Formula	Symmetry	System	Functional	Largest phase-matched effective d at 532 nm [pm/V]	Phase-matched d²/n³ at 532 nm [pm²/V²]	Powder's d at 532 nm [pm/V]	Largest d for like polarisations at 532 nm [pm/V]
triclinic BN$_6$O$_{10}$P$_7$	P1	wavelength: 532	at 532 nm, r2SCAN carried to HSE06's gap by Miller's rule	1.20	0.29	1.67	2.71